We ran r2SCAN on HSE06 geometries on a Pd_Si center in c-elemental silicon (charge +1, spin 1/2, about C3v symmetry, nucleus: Si with 3 Si at 2.34 to 2.38 Å and 1 Pd at 2.38 Å, 3.99 Å from the atom with the most spin, mean of 3 alike) (remark: rough, as it's sensitive to the k-mesh; the isotropic part lacks core polarization) and found that its isotropic ²⁹Si hyperfine coupling a is -10.4 MHz and its axial ²⁹Si hyperfine coupling b (A∥ = a + 2b) is -3.74 MHz. When V_O near the a-SiO2/a-InGaZnO4 interface, model 2 (1.3 Å into the amorphous InGaZnO4 from interface 2, total charge 0, reaction: the O vacancy + H2 → 2 H on its cations) is calculated with DFT-r2SCAN (remark: one path at one site in one model; an end point may not be fully relaxed; not checked against measurements), the energy of the final state relative to the neutral site alone and H2 in the gas is 0.26 eV. When a Si_i center in zinc-blende GeSi (No. 216) (an ordered alloy, charge +1, spin 1/2, about C1 symmetry, nucleus: Si with 3 Ge at 2.35 to 2.49 Å and 1 Si at 2.41 Å, with the most spin) is calculated with DFT-HSE06 (remark: this charge is never the stable one; sensitive to the k-mesh; rough, as it's sensitive to the k-mesh; the isotropic part lacks core polarization), the isotropic ²⁹Si hyperfine coupling a is -92.7 MHz and the axial ²⁹Si hyperfine coupling b (A∥ = a + 2b) is -43.4 MHz. We ran ωB97M-V/SMD//B3LYP-D4 with no outer waters on aqueous [Fe(C3H2O4)(H2O)4]⁺ (octahedral, sextet, ligand bound by 2 carboxyl O; ligand, in any protonation state: malonate) and found that its intrinsic atomic orbital charge on Fe is 1.94 e, its intrinsic atomic orbital charge on the malonate ligand is -1.44 e, its mean intrinsic atomic orbital charge per water ligand is 0.12 e, its intrinsic atomic orbital charge on the most positive H is 0.448 e and its spin population on Fe is 4.34. We ran RPBE on r2SCAN geometries on Ag dissolved in titanium disilicide (TiSi2) (No. 70) (Δμi ≤ 0 and vacancy E_f ≥ 0 as the only bounds on the rich limits, no limits from other compounds) (remark: the same calculation in r2SCAN missed its lab check) and found that its equilibrium activation energy of diffusion by Si vacancies, from its most stable site (Ti-rich) is 2.00 eV and its equilibrium activation energy of diffusion by Si vacancies, from its most stable site (Si-rich) is 3.16 eV. When the reaction O-H* + O-AlMeCl* → (O)2AlCl* + CH4 (later ligand exchange; following O-H* + AlMe2Cl → O-AlMeCl* + CH4; the grafted Al is bonded to one O and two OH of the surface) on OH-terminated α-Al2O3(0001) with a bridging-OH coverage of 15.3 per nm² (surface cell area 1.37 nm²) is calculated with rev-vdW-DF2//r2SCAN+rVV10 (remark: r2SCAN+rVV10 missed its lab check on barriers), the activation barrier is 0.55 eV and the reverse barrier (from the adsorbed products) is 2.00 eV. When a F_C center in cubic diamond (carbon) (charge-neutral, 1 unpaired spin) is calculated with DFT-r2SCAN, the displacement of F from the lattice site is 0.41 Å. We ran transition-state theory on r2SCAN+rVV10 (no better than guessing on published processes) on the initial uptake of HfI4 after the inhibitor bis(dimethylamino)dimethylsilane (100 Pa; a layer with a one-molecule gap in each cell wherever it stays) on bare W(110) surface relative to amorphous SiO2 with 4.1 OH nm⁻² (precursor pressure at the surface 10 Pa) (remark: this method missed its lab check on sticking probabilities; first steps on ideal surfaces, not a film's selectivity; one patch of a glass that a learned potential made; the reference surface relaxed to a lower form; the slab has a lower form; this approach missed its lab check on selectivity; uptake on SiO2 may be too high; uptake on W(110) may be too high) and found that its log10 of the uptake rate on W(110) over that on SiO2 (150 °C) is 2.1, its log10 of the uptake rate on W(110) over that on SiO2 (250 °C) is 2.8 and its log10 of the uptake rate on W(110) over that on SiO2 (350 °C) is 3.1. When the reaction CH2OH* → HCHO* + H* on Co/Si-terminated CoSi2(110) is calculated with RPBE//rev-vdW-DF2, the activation barrier from the adsorbed reactant is 0.42 eV. We ran r2SCAN+rVV10 on a free-standing (112) slab of tetragonal (P42/nmc) HfO2 with 8 cation layers (hkl in the 3.6 × 3.6 × 5.2 Å cell setting, 3 HF/36 Å² adsorbed on each face) (remark: not checked against measurements; it may have no barrier to the lower form; only metastable) and found that its surface energy (mean of both faces, relative to the crystal and free HF at 0 K) is -0.94 J/m2, its energy relative to the bulk monoclinic (P21/c) phase and free HF at 0 K is -139.6 meV per cation, its energy change from the bare film (per HF taken up, negative if favorable) is -2.292 eV and its energy above the lowest structure found for this film is 88 meV per cation. We ran ωB97M-V//ωB97X-D3(BJ) on ScI2⁻ formation through loss of neutral OH in DEA to gaseous ScI2(OH) (remark: not checked against measurements; unsure, as CCSD(T) disagrees; spin-contaminated) and found that its thermochemical threshold energy at 0 K is 3.60 eV. When a Zn atom (neighbours O at 1.95, 1.96, 1.98 and 2.12 Å; nearest metal Zn at 2.75 Å; 2.27 Å from the defect) at an O vacancy (charge +1; the missing O was bonded to 1 Ga and 3 Zn; nearest metals Ga at 1.8 Å, Zn at 2.3 Å, Zn at 2.3 Å, Zn at 2.4 Å and Zn at 3.5 Å) in amorphous ternary oxide containing gallium and zinc in a mole ratio of 1 to 5 is calculated with LAK on r2SCAN geometries (remark: a learned potential made the glass; this form is never the stable one in HSE06), the net s spin on the atom (in its PAW sphere) is -0.002 electrons, the net p spin on the atom (in its PAW sphere) is 0.001 electrons and the net d spin on the atom (in its PAW sphere) is 0.009 electrons. We ran ωB97M-V//ωB97X-D3(BJ) on dissociative electron attachment to gas-phase IrH3 yielding IrH2⁻ + H (remark: not checked against measurements; a ground state's spin is unsure) and found that its thermochemical threshold energy at 0 K is 2.37 eV. We ran LAK on r2SCAN geometries on SiGe (F-43m) with C replacing 3.7% of the Ge atoms (8.7×10²⁰ cm⁻³) (ordered-alloy model without spin-orbit coupling, periodic arrangement of neutral dopant atoms, undoped bulk r2SCAN cell dimensions) (remark: not checked against measurements) and found that its energy of the conduction valley at L relative to the band edge (undoped host) is 0.451 eV. We ran HSE06 on r2SCAN+rVV10 geometries on B3-type AlN with cation-site occupancies of 12.5% Mg and 12.5% Si (σ = 0, single SQS configuration, Al36Mg6Si6N48) (remark: not checked against measurements) and found that its energy relative to the wurtzite phase is 11.9 meV per formula unit. When O in place of one N atom 0.8 Å below the N-terminated ε-TaN(10-11) surface is calculated with RPBE on rescaled rev-vdW-DF2 geometries (remark: the same calculation in rev-vdW-DF2 missed its lab check on pure metals), the substitution energy (O taken from gaseous H2O minus H2, N returned to gaseous NH3 minus 3/2 H2) is -0.24 eV and the segregation energy (from the like site 4.8 Å deep, negative if this site is favored) is -0.81 eV. We ran ωB97M-V//ωB97X-D3(BJ) on gaseous AlMe(SiCl3) (name: methyl(trichlorosilyl)aluminium) (remark: not checked against measurements) and found that its adiabatic ionization energy is 6.54 eV. We ran optB86b-vdW on antiparallel bilayer PtSe2 sliding from AbC AcB to AbC BaC stacking (under +2% biaxial strain, stacking listed bottom to top, anions in uppercase) (remark: not checked against measurements) and found that its lattice constant (fixed at the lone layer's with this strain) is 3.784 Å, its change in the electrostatic potential step (vacuum above minus below) is -167.6 mV, its switchable 2D polarization (half the magnitude of the change in the vertical dipole per area) is 0.742 pC/m, its 2D elastic constant C11 of one layer is 68.5 N/m and its 2D elastic constant C12 of one layer is 15.6 N/m. We ran DFT-HSE06 on Cr hopping between interstitial positions in 4H-carborundum (path: the lowest for long-range travel within one plane, charge 0) (remark: a change of spin could lower the barrier; the supercell may bias an open shell's anisotropy; a doubtful electronic state; not checked against measurements) and found that its lowest principal value of the saddle's elastic dipole less the ground state's orientation average (positive if it expands the crystal) is -1.1 eV, its middle principal value of the saddle's elastic dipole less the ground state's orientation average (positive if it expands the crystal) is 5.0 eV and its highest principal value of the saddle's elastic dipole less the ground state's orientation average (positive if it expands the crystal) is 36.7 eV. When an O atom (bonded to 4 In; 3.56 Å from the defect) at an O vacancy holding one H (charge -1; as H on metal; the missing O was bonded to 3 In and 1 Zn; nearest metals Zn at 1.6 Å, In at 2.1 Å, In at 2.2 Å, In at 3.6 Å and In at 3.7 Å) in amorphous In-Ga-Zn oxide (In:Ga:Zn = 4:1:1) is calculated with LAK on r2SCAN geometries (remark: such values missed their lab check; a learned potential made the glass; it may ionize in a larger cell; metals trap two of the electrons, and in HSE06 such forms are almost never as stable as charge +1; includes a lasting rearrangement of the glass; the sign means little, as η is near 1), the quadrupole coupling C_Q of ¹⁷O is -1.74 MHz. When Si-O bond breaking by H2O, with assistance from NH3, in the water-solvated Si(OSiH3)F2-OSiH3 cluster model of SiO2 (microsolvated by 3 extra waters, 1 mol/L etchant, associative route) is calculated with PBE0-D3(BJ)/SMD//B3LYP-D4 (remark: this method missed its lab check; the change with temperature is unreliable), the log10 of the Eyring rate per bond in s⁻¹ (80 °C, 1 mol/L of etchant) is 4.7. We ran DFT-PBEsol on monoclinic (P21/c) ZrO2 with Ti on 6.25% of the cation sites (clamped to the polar phase's (111) plane at -1% biaxial strain, in its own lowest orientation, one quasi-random Zr30Ti2O64 cell) (remark: not checked against measurements; the monoclinic phase is strongly distorted) and found that its mean static permittivity (at fixed strain) is 25.3, its static permittivity normal to the film (at fixed strain, with its long axis at about 55° to the film's normal, its twofold axis at about 55° to the film's normal and the normal within its acute angle) is 23.1, its mean optical permittivity is 5.39, its lowest principal static permittivity (at fixed strain) is 18.2, its middle principal static permittivity (at fixed strain) is 25.0 and its highest principal static permittivity (at fixed strain) is 32.5. We ran r2SCAN+rVV10//rev-vdW-DF2 on loss of hydrogen to the surface, cyclo[CCH2CH2CHCHCHCH2CH]* → cyclo[CCH2CHCHCHCHCH2CH]* + H*, on Al-terminated θ-CuAl2(001) (remark: not checked against measurements) and found that its reaction energy (each species adsorbed separately) is 0.64 eV. We ran CCSD(T)//ωB97X-D3(BJ) on the gas-phase electron-impact dissociative ionization e + AsF3 → AsF2⁺ + F + 2e (remark: not checked against measurements) and found that its thermochemical threshold energy at 0 K is 14.06 eV.